First-principles data

Meep, on r2SCAN+rVV10 gives vanadium (Pm-3n, cubic) a wire-grid PER at 365 nm of 43.6 dB and a WGP transmission T (λ = 365 nm) of 62 %.

Meep, on r2SCAN predicts that Zr2Se3 (C2/m, monoclinic) has a wire-grid PER at 365 nm of 11.1 dB and a WGP transmission T (λ = 365 nm) of 75 %.

Meep, on r2SCAN gives hR3-calcium disilicide a wire-grid PER at 365 nm of 35.4 dB and a WGP transmission T (λ = 365 nm) of 64 %.

Meep, on r2SCAN+rVV10 predicts that NiZn5 (P-62m, hexagonal) has a wire-grid PER at 365 nm of 31.3 dB and a WGP transmission T (λ = 365 nm) of 71 %.

Meep, on r2SCAN predicts that CaCd2 (Imma) has a wire-grid PER at 365 nm of 14.2 dB and a WGP transmission T (λ = 365 nm) of 58 %.

Meep, on r2SCAN+rVV10 gives NdAgHg (P-6m2, hexagonal) a wire-grid PER at 365 nm of 20.0 dB and a WGP transmission T (λ = 365 nm) of 64 %.

Meep, on PBEsol gives 1T-titanium diselenide (P-3m1, trigonal) (gap: HSE06, wavelength: 365, period: 100, width: 30, height: 150) a wire-grid PER at 365 nm of 28.2 dB and a WGP transmission T (λ = 365 nm) of 66 %.

Meep, on r2SCAN predicts that Zr4AgIn3 (I4/mmm, tetragonal) has a wire-grid PER at 365 nm of 28.7 dB and a WGP transmission T (λ = 365 nm) of 65 %.

Meep, on r2SCAN gives rock-salt gadolinium bismuthide a wire-grid PER at 365 nm of 28.2 dB and a WGP transmission T (λ = 365 nm) of 65 %.

Meep, on r2SCAN with the gap of HSE06 predicts that Y5Mo2O12 (C2/m, monoclinic) has a wire-grid PER at 365 nm of 0.1 dB and a WGP transmission T (λ = 365 nm) of 96 %.

Meep, on r2SCAN gives Er3TlN (Pm-3m, cubic) a wire-grid PER at 365 nm of 23.9 dB and a WGP transmission T (λ = 365 nm) of 65 %.

Meep, on r2SCAN gives Sc3Se4 (Cmmm, orthorhombic) a wire-grid PER at 365 nm of 15.6 dB and a WGP transmission T (λ = 365 nm) of 71 %.

Meep, on r2SCAN gives Ni5Cu6 (C2/m) a wire-grid PER at 365 nm of 23.0 dB and a WGP transmission T (λ = 365 nm) of 66 %.

Meep, on r2SCAN gives Hf5Pb2 (Cmcm, orthorhombic) a wire-grid PER at 365 nm of 27.4 dB and a WGP transmission T (λ = 365 nm) of 65 %.

Meep, on r2SCAN gives Fe9ZnGe2 (I4/mmm, tetragonal) a wire-grid PER at 365 nm of 26.6 dB and a WGP transmission T (λ = 365 nm) of 67 %.

Meep, on r2SCAN predicts that AcMn2O6 (P-31m, trigonal) has a wire-grid PER at 365 nm of 10.4 dB and a WGP transmission T (λ = 365 nm) of 80 %.

Meep, on r2SCAN gives Fe2Co3Ga (P-3m1) a wire-grid PER at 365 nm of 32.4 dB and a WGP transmission T (λ = 365 nm) of 68 %.

Meep, on r2SCAN+rVV10 gives AcHg2In (Fm-3m, cubic) a wire-grid PER at 365 nm of 27.7 dB and a WGP transmission T (λ = 365 nm) of 71 %.

Meep, on r2SCAN predicts that HfCoAl2 (Cmcm, orthorhombic) has a wire-grid PER at 365 nm of 27.0 dB and a WGP transmission T (λ = 365 nm) of 65 %.

Meep, on r2SCAN predicts that Ru5Ir4 (I4/mmm, tetragonal) has a wire-grid PER at 365 nm of 35.4 dB and a WGP transmission T (λ = 365 nm) of 75 %.

Meep, on r2SCAN gives ScMoGe (P-62m, hexagonal) a wire-grid PER at 365 nm of 33.3 dB and a WGP transmission T (λ = 365 nm) of 66 %.

Meep, on r2SCAN predicts that Al2Hf5N3 (R-3m) has a wire-grid PER at 365 nm of 26.4 dB and a WGP transmission T (λ = 365 nm) of 66 %.

Meep, on r2SCAN gives La3ZnO (Imma, orthorhombic) a wire-grid PER at 365 nm of 16.0 dB and a WGP transmission T (λ = 365 nm) of 60 %.

Meep, on r2SCAN with the gap of HSE06 gives SrNb8O14 (Pbam) a wire-grid PER at 365 nm of 17.4 dB and a WGP transmission T (λ = 365 nm) of 71 %.